Calculated properties

## C3H14FGe2InN2O7 [P-1]
r²SCAN+rVV10 results
average Bader volume of F: 16.5 Å3